Calculated properties

With PBEsol, we obtain for PdHf3O (Cmcm) an atomic volume of 16.1 Å³/atom.

Calculations on Ni2CoPt12 (I4/m) with PBEsol yield a formation energy per atom of -0.03 eV atom⁻¹.